Simulation summary

DFT-r2SCAN gives BaTi(PO4)2 (P-3m1, No. 164) a ⟨q_Bader⟩(Ba) of 1.72 e, a ⟨q_Bader⟩(Ti) of 2.48 e, a ⟨q_Bader⟩(P) of 3.90 e and a ⟨q_Bader⟩(O) of -1.50 e.
DFT-r2SCAN gives Ca2Cu15Zn2 (R-3m, No. 166) a ⟨q_Bader⟩(Ca) of 1.40 e, a ⟨q_Bader⟩(Cu) of -0.21 e and a ⟨q_Bader⟩(Zn) of 0.16 e.